First-principles data

crystal & theory & minimum adatom–Ru distance in the ground-state adsorption geometry [Å] & perpendicular height over the clean surface's highest atom, in the most favorable site [Å] & atoms-in-molecules (AIM) charge at the lowest-energy site [e] & abs(μ$_{spin}$) on the adatom (Hirshfeld, lowest site) [Bohr magnetons] & energy in the hcp hollow less that in the fcc hollow [eV] \\
\hline
a single Co adatom on Ru(0001) under 1.5% of biaxial tension & r2SCAN+rVV10 & 2.41 & 1.74 & 0.19 & 2.27 & -0.194 \\